DFT results

r2SCAN run on C40 NbSi2 [P6222], (10-11) surface finished: H2O adsorption energy ΔE_ads in the molecular state from r2SCAN = -0.29 eV
r2SCAN run on tetragonal HfPd5Si [P4/mmm, No. 123], (1 1 2) face finished: H2O adsorption energy ΔE_ads in the molecular state from r2SCAN = -1.03 eV